Crystal & Case & Theory & Remark & Ead (negative values indicate attraction to the surface) [eV] \\
\hline
HCl on the α-cristobalite SiO2(101) facet with 4.9 Si–CH3 moieties per nm² & coverage 0.61 per nm², intact & r2SCAN+rVV10 & not checked against measurements & -0.33 \\
SiMe2(NMe2)2 adsorbed on amorphous HfO2 with 6.7 OH per nm² & coverage 0.84 per nm², intact & ωB97M-V//r2SCAN+rVV10 & not checked against measurements; one small patch, and a learned potential made the glass & -1.37 \\
HF adsorbate on Si(110) with a complete Si–H termination layer & coverage 0.80 per nm², intact & RPA+rSE@PBEsol//r2SCAN+rVV10 & not checked against measurements & -0.13 \\